Calculations on the 4H-SiC–Y0.7Zr0.3O1.65 interface with dielectric-dependent PBE0 (remark: a learned potential made the glass) yield a computed band gap of the dielectric of 6.030 eV.
Calculations on a P6_3/mmc Ti2AlN(0001)/P6_3/mmc SrAgP(0001) Schottky contact with r2SCAN+rVV10 with HSE06 band edges (remark: this method failed a lab check: a barrier's change between two metals on one substrate) yield an n-type SBH of 0.63 eV and a p-type SBH of 0.31 eV.
Calculations on a F-43m BP(110)/F-43m ScNiBi(110) junction with r2SCAN+rVV10 with HSE06 band edges yield a VBO (film relative to the substrate) of -0.50 eV and a CBO (film relative to the substrate) of 1.25 eV.
With HSE06+SOC, we obtain for the ZnMgSe (43.75% Zn)–Cd0.8125Mg0.1875S0.5Se0.5 heterointerface on InP(110) a CBO (second layer relative to the first layer) of -0.655 eV, a VBO (first layer relative to the second layer) of -0.097 eV, a computed energy gap of the first layer of 2.787 eV and a computed energy gap of the second layer of 2.036 eV.